DFT results

| Formula | Symmetry | Method | Result |
|---|---|---|---|
| SrZnSb2 | Pnma | r2SCAN+rVV10 | first-neighbor distance r(Zn–Sb) 2.74 Å; distance between nearest antimony atoms 2.92 Å; first-neighbor distance r(Sr–Sb) 3.40 Å |
| CoBO3 | R-3c | r2SCAN | first-neighbor distance r(B–O) 1.37 Å; first-neighbor distance r(Co–O) 1.92 Å |
| C5H6N3NaO7 | P21/m | r2SCAN+rVV10 | first-neighbor distance r(O–H) 0.97 Å; first-neighbor distance r(C–H) 1.08 Å; first-neighbor distance r(O–N) 1.23 Å; first-neighbor distance r(C–O) 1.24 Å; first-neighbor distance r(C–N) 1.34 Å; distance between nearest carbon atoms 1.39 Å |
| YSbI6 | C2 | r2SCAN+rVV10 | first-neighbor distance r(Sb–I) 3.02 Å; first-neighbor distance r(Y–I) 3.02 Å |
| InNi4Zr | F-43m | r2SCAN | distance between nearest nickel atoms 2.42 Å; first-neighbor distance r(Ni–In) 2.84 Å; first-neighbor distance r(Zr–Ni) 2.85 Å |
| CrSiTe3 | R-3 | r2SCAN+rVV10 | distance between nearest silicon atoms 2.27 Å; first-neighbor distance r(Si–Te) 2.52 Å; first-neighbor distance r(Cr–Te) 2.78 Å |
| Bi4NiPt | P2/m | r2SCAN+rVV10 | first-neighbor distance r(Ni–Bi) 2.62 Å; first-neighbor distance r(Pt–Bi) 2.76 Å |
| Gd2O5Si | C2/c | r2SCAN | first-neighbor distance r(Si–O) 1.62 Å; first-neighbor distance r(Gd–O) 2.25 Å |